Simulation summary

HSE06 hybrid DFT gives hexagonal WSi₂ ([0001] axis strained uniaxially by -1%) a calculated smallest direct gap of 1.149 eV and a median energy of the optical transitions of 3.807 eV. r2SCAN+D3(BJ) predicts that C₃H₉In (space group P4₂/n, #86) (at p = 3 GPa) has a calculated smallest direct gap of 4.390 eV. HISS predicts that Zn₂HfSiO₆ (space group R3, #146) has a calculated smallest direct gap of 6.560 eV, a hole mass (harmonic mean over directions) of 3.269 m_e, a shear modulus (Hill average) of 119.3 GPa, a Young's modulus (Hill average) of 307.0 GPa, an elastic constant C11 of 462.6 GPa and an elastic constant C12 of 191.7 GPa. DFT-LDA gives CN2OSe2 (space group P212121) (at 2 GPa) a calculated smallest direct gap of 0.980 eV. HSE06 hybrid DFT gives In₃B₂As₅ (space group Imm2, #44) ((100) biaxial strain, ε = -1.5%) a calculated smallest direct gap of 0.729 eV. TASK predicts that ordered Sn₀.₂Si₀.₈ (space group I4₁/amd, #141) has a calculated smallest direct gap of 0.648 eV. mBJ predicts that Pb₃Zn₂CdS₃Se₃ (space group Cm, #8) has a calculated smallest direct gap of 2.167 eV. DFT (PBEsol) predicts that chalcopyrite AgInS2 (space group I-42d) (-0.5% uniaxial strain along [110]) has a calculated smallest direct gap of 0.255 eV. When unstrained AgInS2 (tetragonal chalcopyrite, I-42d) is measured, the band gap is 1.87 eV. HSE06 hybrid DFT gives monoclinic In₂Ge₂O₇ ((100) biaxial strain, ε = -2.4%) a calculated smallest direct gap of 4.019 eV, an energy relative to the unstrained cell of 10.00 meV/atom and a mean in-plane stress, positive in tension of -4.936 GPa. Measurements on unstrained In2Ge2O7 (C2/m) find a band gap of 4.43 eV. M06-SX gives CdBe₄S₃Te₂ (space group Imm2, #44) (strained +3.38% in shear between [001] and [100]) a calculated smallest direct gap of 2.205 eV. B3PW91 gives C₂H₂N₂O (space group Pnma, #62) a calculated smallest direct gap of 5.703 eV. PBEsol+D3(BJ) predicts that ordered Al₂Sn₀.₅Si₀.₅Se (space group I4̄, #82) has a calculated smallest direct gap of 1.041 eV.